First-principles data

bare MgO(100), surface Mg atom (bonded to 5 O, and to O of the adsorbate; 0.2 Å above the adsorbate-free surface's top heavy atom; one of 2 alike) beside intact adsorbed HCOOH, coverage 0.71 per nm²; HSE06 ΔSCF on r2SCAN+rVV10 geometries (remark: its calibration, in a metal, may not carry over; at best metastable, as a reacted form is lower); Mg 2p3/2 XPS binding energy referred to the vacuum level of the surface before adsorption and calibrated to a single measured peak 53.67 eV